Computed values

1. chalcopyrite MgSiP2 (I-42d), temperature: 300: HSE06 lattice part of the thermal conductivity parallel to c at 300 K (Boltzmann transport theory, HSE06 hybrid DFT) 25.37 W/mK
2. YIr(BO₃)₂ (R3̄): HSE06 calculated electronic band gap 3.84 eV